Simulation summary

Calculations on La₂Ni₃AuAs₄ (space group P-4m2) with r²SCAN yield a states at the Fermi level per eV per atom of its element (La 5d) of 0.24, a states at the Fermi level per eV per atom of its element (La 4f) of 0.10, a states at the Fermi level per eV per atom of its element (Ni 3d) of 0.58, a states at the Fermi level per eV per atom of its element (Au 5d) of 0.11, a states at the Fermi level per eV per atom of its element (As 4s) of 0.029 and a states at the Fermi level per eV per atom of its element (As 4p) of 0.28.
With r²SCAN, we obtain for LaPt2Cu3 (space group Cmmm) a states at the Fermi level per eV per atom of its element (La 5d) of 0.54, a states at the Fermi level per eV per atom of its element (La 4f) of 0.056, a states at the Fermi level per eV per atom of its element (Pt 5d) of 0.17 and a states at the Fermi level per eV per atom of its element (Cu 3d) of 0.081.